First-principles data

formula & symmetry & functional & result \\
\hline
Sr2TiTaO6 & P4/mmm & r2SCAN+U & electrons per atom (filled shells, Ti 3d) 2.1; band centre from the Fermi level (filled shells, Ti 3d) -4.84 eV; electrons per atom (filled shells, Ta 5d) 2.5; band centre from the Fermi level (filled shells, Ta 5d) -7.05 eV; electrons per atom (filled shells, O 2p) 5.1; band centre from the Fermi level (filled shells, O 2p) -5.82 eV \\
orthorhombic FeZrTe$_2$ & #53 & r2SCAN+rVV10 & electrons per atom (filled shells, Fe 3d) 6.7; band centre from the Fermi level (filled shells, Fe 3d) -3.00 eV; electrons per atom (filled shells, Zr 4d) 3.2; band centre from the Fermi level (filled shells, Zr 4d) -2.68 eV; electrons per atom (filled shells, Te 5s) 1.8; band centre from the Fermi level (filled shells, Te 5s) -11.94 eV \\
monoclinic Ba$_2$SiAs$_2$ & #14 & r2SCAN+rVV10 & energy above hull 0.0 meV/atom; cohesive energy 4.21 eV/atom; density 4.91 g/cm³ \\
triclinic C$_8$H$_{16}$Cl$_6$O$_5$Re$_2$ & #2 & r2SCAN+rVV10 & nearest neighbours (H–C) 1.09 Å; nearest neighbours (C–O) 1.47 Å; nearest neighbours (Re–O) 1.67 Å; nearest neighbours (Re–Cl) 2.30 Å \\
Ti6NbRh5 & Immm & DFT-r2SCAN & volume 15 Å³ per atom \\
monoclinic Pd$_8$CuAl$_2$ & #12 & DFT-r2SCAN & interband ε2 (0.5 eV) 52; interband ε2 (0.75 eV) 47; interband ε2 (1 eV) 43; interband ε2 (1.25 eV) 32; interband ε2 (1.5 eV) 25; interband ε2 (2 eV) 17 \\
Ba2FePdO6 & Fm-3m & r2SCAN+U & formation energy -1.9 eV per atom \\
monoclinic C$_{12}$H$_8$BrFO & #9 & r2SCAN + SOC & valence spin splitting 0.00 meV; conduction spin splitting 0.00 meV \\
monoclinic LiBe$_2$PH$_2$ & #11 & DFT-r2SCAN & energy above hull 0.0 meV/atom; cohesive energy 3.25 eV/atom; density 1.37 g/cm³ \\
CsRbLiI3 & Cmcm & r2SCAN+rVV10 & electrons per atom (filled shells, Cs 5p) 6.0; band centre from the valence band top (filled shells, Cs 5p) -7.33 eV; electrons per atom (filled shells, Rb 4p) 6.0; band centre from the valence band top (filled shells, Rb 4p) -9.98 eV; electrons per atom (filled shells, I 5p) 5.7; band centre from the valence band top (filled shells, I 5p) -0.95 eV \\
trigonal LiSrUBr$_6$ & #163 & r2SCAN+U & net magnetic moment 0.3 μB per atom \\
monoclinic Pb$_2$As$_2$O$_5$ & #14 & DFT-r2SCAN & electron mass (at 14° from c) 1.1 m_e; electron mass (along b) 1.4 m_e; electron mass (at 14° from the normal to the bc plane) 2.8 m_e \\
cubic K$_6$CaCl$_8$ & #225 & r2SCAN+rVV10 & energy above hull 9 meV/atom; cohesive energy 3.61 eV/atom; density 1.94 g/cm³ \\
cubic MgRhCuAg & #216 & DFT-r2SCAN & interband ε2 (0.5 eV) 34; interband ε2 (0.75 eV) 31; interband ε2 (1 eV) 30; interband ε2 (1.25 eV) 26; interband ε2 (1.5 eV) 25; interband ε2 (2 eV) 15 \\
tetragonal HfAl$_2$Ge & #139 & DFT-r2SCAN & electrons per atom (filled shells, Ge 4p) 2.7; band centre from the Fermi level (filled shells, Ge 4p) -4.26 eV \\
La6Ir2Te3Se & C2/m & r2SCAN+rVV10 & volume 31 Å³ per atom \\